## non-crystalline InGaZnO<sub>4</sub>, O atom (of a hydroxyl; neighbours Ga at 1.93 Å (which has 4 O), Ga at 1.95 Å (5 O); H at 0.978 Å; 0.98 Å from the defect) at interstitial H (charge +1; as a hydroxyl; nearest metals Ga at 2.4 Å, Ga at 2.5 Å, Zn at 2.7 Å, Ga at 3.0 Å and Ga at 3.1 Å)
LAK on r²SCAN geometries results
remark: such values missed their lab check; a learned potential made the glass
¹⁷O QCC (C_Q): 6.27 MHz
η<sub>Q</sub>: 0.89

## amorphous phase of In-Ga-Zn-O with 5:1:3 cation stoichiometry, O atom (of a hydroxyl; neighbours In at 2.21 Å (which has 6 O), In at 2.25 Å (5 O), In at 2.37 Å (6 O); H at 1.000 Å; 1.0 Å from the defect) at interstitial H (charge +1; as a hydroxyl; nearest metals Zn at 2.3 Å, In at 2.6 Å, In at 2.7 Å, In at 2.8 Å and In at 2.9 Å)
LAK on r²SCAN geometries results
remark: such values missed their lab check; a learned potential made the glass
¹⁷O QCC (C_Q): -4.28 MHz
η<sub>Q</sub>: 0.25

## amorphous Ga2O3, O atom (bonded to 3 Ga; 2.90 Å from the defect) at an O vacancy holding one H (charge +1; as H on metal; the missing O was bonded to 3 Ga; nearest metals Ga at 1.7 Å, Ga at 1.9 Å, Ga at 2.1 Å, Ga at 3.3 Å and Ga at 3.4 Å)
LAK on r²SCAN geometries results
remark: such values missed their lab check; a learned potential made the glass
¹⁷O QCC (C_Q): 5.59 MHz

## amorphous phase of In-Ga-Zn-O with 4:2:3 cation stoichiometry, O atom (bonded to 3 In at 2.08 to 2.15 Å), defect-free, melt-quenched sample 1
r2SCAN results
remark: such values missed their lab check; a learned potential made the glass
¹⁷O QCC (C_Q): 6.19 MHz
η<sub>Q</sub>: 0.16